Calculated properties

Calculations on LaZnSi in I4_1md, tetragonal with optB86b-vdW (remark: doubtful: it includes the strain energy of another functional's geometry) yield a heat of formation of -0.65 eV/atom.
With optB88-vdW, we obtain for K2TaNbO6 in Imm2, orthorhombic a KNbO3–KTaO3 mixing energy (Amm2 endmembers as reference) of 1.988 meV/atom.
With r2SCAN+D3(BJ), we obtain for a sheet of Hf2Zr2SnS10 in C2/m (1 layer) an electron effective mass of 0.46 m0.
With OFR2, we obtain for a neutral Pd_Y center in YScPd2 in Fm-3m, cubic (32 atoms per supercell, pure elements as reference) (remark: doubtful: it includes the strain energy of another functional's geometry) an E_f of 0.97 eV.